{"formula": "amorphous InGaZnO4 generated with a cooling rate of 3 K/ps", "case": "Ga atom (with a share of the trapped electrons; neighbours O at 1.85, 1.88 and 1.96 Å; nearest metal In at 2.64 Å; 2.63 Å from the defect) at interstitial H (charge -1; as a hydroxyl; nearest metals Ga at 2.4 Å, Zn at 2.6 Å, Ga at 2.6 Å, In at 2.7 Å and In at 2.9 Å)", "xc": "r2SCAN", "remark": "a learned potential made the glass; metals trap two of the electrons, and in HSE06 such forms are almost never as stable as charge +1; includes a lasting rearrangement of the glass", "gain of s electrons in the atom's sphere (relative to the same atom without the defect)": 0.09}